DFT results

cleavage of the Ga–O bond by H2O2 (O–O bond retained) in water for the Ga(OH)F(H2O)-OGa(OH)2(H2O) cluster model of Ga2O3, 3 further explicit waters, etchant at 1 mol/L, a path on which the metal first binds the new group
functional: ωB97M-V/C-PCM//B3LYP-D4
remark: this method missed its lab check; the metal has fewer neighbors than in many solids, so may react far more easily than its film; the metal may hold too few waters; ωB97M-V's barriers on metals are below measured ones; forms with a further bridge, which can be much lower, were left out
effective activation Gibbs energy at 25 °C (maximum rise above the lowest preceding minimum, reactants included): 40.5 kJ mol⁻¹
log10(k_Eyring/s⁻¹) per bond at 25 °C with 1 mol/L etchant: 5.7